Computed values

r²SCAN+rVV10 run on shorted FeCAP made of (001)-oriented Pca21 Hf₀.₅Zr₀.₅O₂ and Mo(110) electrodes, 8 cation planes thick, ordered alloy, bcc Mo strained to fit the film, abrupt single-domain model, polarization counted from cubic fluorite, with W in place of the metal of the electrode's first plane at its top interface, polarized away from the top interface (remark: not checked against measurements) finished: out-of-plane zero-field polarization of the structure in the film's middle (counted from cubic fluorite) = 55.3 μC/cm², electric displacement field in the film's middle = 55.5 μC/cm², out-of-plane strain in the film's middle (relative to the bulk at the same in-plane lattice) = -0.1 %, mean out-of-plane polar cation-anion offset in the bulk = 0.29 Å
HSE06 on r²SCAN geometries run on amorphous In-Zn oxide (In:Zn = 2:1), In atom (bonded to 5 O; to 6 O without the defect; 2.44 Å from the defect) at an O vacancy holding two H (charge 0; as two H on metals; the missing O was bonded to 3 In and 1 Zn; nearest metals In at 2.0 Å, In at 2.1 Å, In at 2.4 Å, Zn at 2.7 Å and In at 3.3 Å) (remark: such values missed their lab check, which had only other elements; a learned potential made the glass) finished: quadrupole coupling C_Q of ¹¹⁵In = 260 MHz